WC predicts that monoclinic Pd₈SnPb₃ (Pm) (remark: doubtful: it includes the strain energy of another functional's geometry) has a mixing enthalpy with respect to Pnma Pd₂Sn and Pnma Pd₂Pb of 5.082 meV per atom.